r2SCAN run on Sn2ZnFeO6 (R3, no. 146), Ga_Fe center, 1 in 4 (remark: doubtful: the cells may differ in a second way, such as a distortion that only some of them made, so their differences needn't come from the stated change) finished: a = 5.328 Å, c-axis lattice parameter = 14.07 Å, change in cell volume per atom = -0.015 %